Simulation summary

TaWMo2 in #225, (110) facet, thickness t = 9.0 Å by r2SCAN+rVV10 (remark: doubtful) → N(E) within ~0.2 eV of E_F 0.637 states/eV per atom
NbSeTe in #186, two-dimensional structure, 4L by rev-vdW-DF2 → N(E) within ~0.2 eV of E_F 1.028 states/eV per atom